Computed values

According to r2SCAN+rVV10, the band of the O-H stretch of weakly hydrogen-bonded OH bonded to Si (one mode per cell) at the reacting site before the step O-SiMe3* + SiH2Cl2 → O-SiH2Cl* + SiMe3Cl (earlier: SiMe3(NMe2) binds at O-H and loses NMe2 as HNMe2) on α-cristobalite SiO2(101) with 4.9 single silanols per nm² (1.6 nm² cell) has a mean length of the stretching bonds of 0.968 Å, a Cartesian force constant between the bond's two atoms (along the bond) of 47.1 eV/Å² and a hydrogen-bond length from H to O of 2.30 Å.